Compound & Symmetry & System & Functional & Binding energy of the complex (Fermi level at the valence band maximum, > 0 is attractive) [eV] & Binding energy of the complex (Fermi level in the middle of the gap, > 0 is attractive) [eV] & Binding energy of the complex (Fermi level at the conduction band minimum, > 0 is attractive) [eV] & Binding energy of the complex (neutral defects, > 0 is attractive) [eV] \\
\hline
wurtzite AlN & P63mc & Be on Al's site next to Ga on Al's site & HSE06 & 0.02 & 0.03 & 0.03 & 0.02 \\